scission of SiH2I* into SiHI* and H* on Si-terminated MnP-type RhSi(011) (cell axes ordered b < a < c) was studied in rev-vdW-DF2 (remark: this method missed its lab check), where its forward barrier Ea,fwd, referenced to the adsorbed reactant equals 0.39 eV.
Within ωB97M-V/C-PCM//B3LYP-D4 with no outer waters and a literature proton hydration energy, the loss of H⁺ from [Rh(OH)(H2O)5]²⁺ to form [Rh(OH)2(H2O)4]⁺ in aqueous solution (remark: the same calculation in ωB97M-V/SMD missed its lab check) is found to have a −log₁₀ Ka (T = 25 °C) of -4.8.
Within rev-vdW-DF2, the reaction AlBr2Cl* → AlBr2* + Cl* on Al-terminated Al3Ta(110) (remark: this method missed its lab check; no saddle was found on the path; the top lies below the separated reactants or products) is found to have a ΔE_max of the proposed path vs. adsorbed reactant of 0.34 eV and a barrier along the proposed path, relative to the gas-phase reactant of -2.07 eV.
Within PBEsol ΔSCF on r²SCAN+rVV10 geometries, a surface Si atom (bonded to 4 N, and to O of the adsorbate; 1.7 Å below the adsorbate-free surface's top heavy atom) beside intact adsorbed Hf(OMe)4 on amorphous Si3N4 with 4.3 NH2 and 4.3 NH per nm² (coverage 0.86 per nm²) (remark: its lab check passed, but had no case like this; one small patch, and a learned potential made the glass; the surface is metastable, as it has a lower form) is found to have a Si 2p3/2 core-level binding energy (CLBE, from the surface's pre-adsorption vacuum level, aligned to one measured peak) of 105.48 eV and a Si 2p3/2 chemical shift referenced to the substrate's own Si 2p3/2 line of 0.37 eV.
Within r²SCAN-D4//ωB97X-D3(BJ), the bimolecular gas-phase insertion step SiF2 + InCl3 → In(SiClF2)Cl2 is found to have a ΔH_rxn at 298 K of -177.1 kJ/mol.
Within HSE06 on r²SCAN geometries, an O atom (neighbours Zn at 1.85 Å (which has 3 O), Ga at 1.91 Å (4 O), In at 2.21 Å (6 O), In at 2.41 Å (6 O); 2.69 Å from the defect) at interstitial H (charge 0; as H on metal; nearest metals Zn at 1.8 Å, Zn at 1.8 Å, Zn at 2.8 Å, Ga at 3.1 Å and Ga at 3.1 Å) in InGaZnO4 (amorphous, low density, 5.53 g/cm³) (remark: a learned potential made the glass; the structure isn't a minimum in HSE06; this form is never the stable one in HSE06) is found to have a spin-up minus spin-down s-electron count in the atomic PAW sphere of 0.002 electrons and a p-orbital spin population in the atom's PAW sphere of 0.052 electrons.
Within HSE06 on r²SCAN geometries, an O atom (neighbours Ga at 1.85 Å (which has 3 O), Ga at 1.91 Å (5 O), Ga at 1.95 Å (5 O); 2.91 Å from the defect) at an O vacancy (charge +1; the missing O was bonded to 3 Ga; nearest metals Ga at 1.7 Å, Ga at 2.0 Å, Ga at 2.3 Å, Ga at 3.1 Å and Ga at 3.6 Å) in amorphous Ga2O3 (remark: not checked against measurements; a learned potential made the glass; this form is never the stable one in HSE06) is found to have a one-third of the trace of the ¹⁷O hyperfine tensor of -49.9 MHz, a smallest-magnitude ¹⁷O A-tensor principal component of -38.6 MHz, a ¹⁷O hyperfine principal value (intermediate in magnitude) of -38.7 MHz and a largest-magnitude principal value of the ¹⁷O hyperfine tensor of -72.4 MHz.
Within transition-state theory on ωB97M-V//r²SCAN+rVV10, the reaction [C5H9O2]* + Ru(EtCp)2 → EtCp* + [C5H9O2]Ru(EtCp) (Ru(EtCp)2 = bis(ethylcyclopentadienyl)ruthenium) at a full inhibitor layer of pivalic acid (bound by tBuCOOH + OH* → C5H9O2* + H2O; 2.8 per nm²) on amorphous SiO2 with 4.1 OH/nm² (cell footprint 1.45 nm², gas pressure set to 10 Pa) (remark: not checked against measurements; from a constrained structure, not a true saddle; one patch of a glass that a learned potential made; the slab has a lower form; with estimated vibrations) is found to have a log10 of the rate constant from the adsorbed state in s⁻¹ at 250 °C of -35.5.
a single Mo adatom on one layer of pseudomorphic Ru on Ir(111) was studied in RPBE (remark: not checked against measurements; the added element's arrangement is assumed), where its lowest hopping diffusion barrier equals 0.540 eV.
Within optB88-vdW//rev-vdW-DF2, the CH3/Mo(111) adsorption system (remark: the same calculation in rev-vdW-DF2 missed its lab check) is found to have an adsorption energy, with more negative values meaning stronger binding of -2.38 eV and a reaction energy of formation from gaseous CH4 and gaseous H2 of 0.03 eV.
Within r2SCAN, polar orthorhombic (Pca21) Hf0.5Zr0.5O2 with Ga on 6.25% of the cation sites, Sc on 6.25% of the cation sites and compensating vacancies on 3.12% of the O sites (stress-free, one quasi-random Hf14Zr14Ga2Sc2O62 cell, uniform polarization reversal with oxygen crossing the cation planes, through Pbcm) (remark: not checked against measurements; a more distorted form of the stress-free polar phase is lower; includes an atom's hop to another site) is found to have a barrier height for polarization switching of 146.1 meV per formula unit, an end-point energy difference of the switching path (final minus initial) at fixed dopant arrangement of 9.5 meV per formula unit and a Ps = ΔP/2 along the c axis of 74.8 μC/cm².
Within detailed balance with unit sticking on optB88-vdW//rev-vdW-DF2, Hhfac adsorbed on Rh(111) (Hhfac: hexafluoroacetylacetone (enol)) (remark: the same calculation in rev-vdW-DF2 missed its lab check on binding energies) is found to have a common logarithm of the desorption rate coefficient k_des in s⁻¹ at 200 °C of -1.3, a common logarithm of the desorption rate coefficient k_des in s⁻¹ at 300 °C of 2.3 and a common logarithm of the desorption rate coefficient k_des in s⁻¹ at 400 °C of 4.7.
polar orthorhombic (Pca21) HfO2 with C on 6.25% of the cation sites (stress-free, one quasi-random Hf30C2O64 cell, single domain, axis 1 the long one and 3 along the polarization as counted from fluorite) was studied in LDA (remark: not checked against measurements), where its piezoelectric modulus d33 equals -0.9 pm/V, its piezoelectric modulus d31 equals -1.6 pm/V, its piezoelectric modulus d32 equals -1.7 pm/V, its piezoelectric modulus d15 equals -1.5 pm/V, its piezoelectric modulus d24 equals 6.9 pm/V and its d33,f piezo coefficient of a clamped thin film (c-axis direction) equals -2.04 pm/V.
Within r²SCAN + dilute-defect thermodynamics with r²SCAN vibrations, a native Al interstitial in LiAl3 (Pm-3m) (near-⟨001⟩ Al-Al split interstitial on the Al site) (remark: not checked against measurements) is found to have a log10 of the equilibrium defect concentration per lattice site at 400 °C in the stoichiometric crystal of -16.7, a log₁₀ of the thermal-equilibrium defect concentration per lattice site at 400 °C for an 0.2 at.% Al excess of -16.7 and a log₁₀ of the thermal-equilibrium defect concentration per lattice site at 400 °C for an 0.2 at.% Li excess of -16.7.
Interstitial Ir in diamond cubic Si (Fd-3m) (charge 0, spin 1/2, about Cs symmetry, nucleus: Si with 4 Si at 2.35 to 2.36 Å, 8.12 Å from the atom with the most spin, mean of 2 alike) was studied in PBEsol on HSE06 geometries, where its ∫(ρ↑ − ρ↓) dV over the atom's Voronoi cell equals 0.011 electrons.
Within detailed balance with unit sticking on rev-vdW-DF2, the WCl5/W(110) adsorption system (remark: this method missed its lab check on binding energies; some starts fell apart, so it may be short-lived) is found to have a common logarithm of the desorption rate coefficient k_des in s⁻¹ at 200 °C of -41.7, a common logarithm of the desorption rate coefficient k_des in s⁻¹ at 300 °C of -31.3 and a common logarithm of the desorption rate coefficient k_des in s⁻¹ at 400 °C of -24.0.